Computed values

At the transition-state theory on rev-vdW-DF2//r²SCAN+rVV10 level, tricarbonyl(trimethylenemethane)ruthenium adsorbed on a full inhibitor layer of CF3C2H4SH (bound by CF3C2H4SH → C3H4SF3* + ½ H2; 5.7 per nm²) on clean ruthenium (0001) surface (1.57 nm² surface unit cell, gas-phase pressure of 10 Pa) (remark: not checked against measurements; with estimated vibrations) shows a log10 θeq of the intact molecule at 250 °C, neglecting reactions of -12.3. According to transition-state theory on optB88-vdW//r²SCAN+rVV10, HfCl4 adsorbed on a full inhibitor layer of benzoic acid (bound by PhCOOH + OH* → C7H5O2* + H2O; 5.0 per nm²) on amorphous HfO2 film surface with an areal OH density of 6.7/nm² (1.19 nm² surface unit cell, gas-phase pressure of 10 Pa) (remark: not checked against measurements; one patch of a glass that a learned potential made; with estimated vibrations) has a log10 θeq of the intact molecule at 250 °C, neglecting reactions of -8.0. According to transition-state theory on r²SCAN+rVV10, MoF6 adsorbed on a full inhibitor layer of butylphosphonic acid (bound by BuPO3H2 → PC4H10O3* + ½ H2; 5.4 per nm²), less one molecule per cell, on clean tungsten (110) surface (1.48 nm² surface unit cell, gas-phase pressure of 10 Pa) (remark: not checked against measurements; the reference layer relaxed to a lower form; with estimated vibrations) has a log10 θeq of the intact molecule at 400 °C, neglecting reactions of 0.0. At the transition-state theory on rev-vdW-DF2//r²SCAN+rVV10 level, tetrakis(ethylmethylamido)hafnium adsorbed on α-cristobalite SiO2(101) surface with 4.9 NH2 groups per nm² (1.63 nm² surface unit cell, gas-phase pressure of 10 Pa) (remark: not checked against measurements; the slab has a lower form; the surface is metastable, as it has a lower form) shows a log10 θeq of the intact molecule at 250 °C, neglecting reactions of -11.4. At the transition-state theory on r²SCAN+rVV10 level, tris(dimethylamino)silane adsorbed on a full inhibitor layer of butanethiol (bound by BuSH → C4H9S* + ½ H2; 6.1 per nm²), less one molecule per cell, on clean copper (111) surface (1.48 nm² surface unit cell, gas-phase pressure of 10 Pa) (remark: not checked against measurements; with estimated vibrations) shows a log10 θeq of the intact molecule at 250 °C, neglecting reactions of -10.3. At the transition-state theory on rev-vdW-DF2//r²SCAN+rVV10 level, Mo(CO)6 adsorbed on a full inhibitor layer of butylphosphonic acid (bound by BuPO3H2 → PC4H10O3* + ½ H2; 5.6 per nm²), less one molecule per cell, on bare TiN(100) slab (1.78 nm² surface unit cell, gas-phase pressure of 10 Pa) (remark: not checked against measurements; its electronic state is in doubt; with estimated vibrations) shows a log10 θeq of the intact molecule at 250 °C, neglecting reactions of -9.0. According to transition-state theory on rev-vdW-DF2//r²SCAN+rVV10, WCl5 adsorbed on clean molybdenum (110) surface (1.12 nm² surface unit cell, gas-phase pressure of 10 Pa) (remark: this method missed its lab check on desorption) has a log10 θeq of the intact molecule at 250 °C, neglecting reactions of 0.0. According to transition-state theory on r²SCAN+rVV10, MoO2Cl2 adsorbed on a full inhibitor layer of pinacolborane (bound by HBpin + H* → BC6H12O2* + H2; 2.7 per nm²) on amorphous Al2O3 with 7.2 OH per nm² (1.11 nm² cell, gas at 10 Pa) (remark: not checked against measurements; one patch of a glass that a learned potential made; the slab has a lower form; with estimated vibrations) has a log10 θeq of the intact molecule at 400 °C, neglecting reactions of -8.8.